Computed values

| formula | symmetry | theory | result |
|---|---|---|---|
| Ti33Ge2Si13 | F222 | r²SCAN | bulk elastic modulus 130 GPa |
| BaHfTe2 | P6_3/mmc | r²SCAN+rVV10 | rigidity modulus 34 GPa; elastic modulus 86 GPa |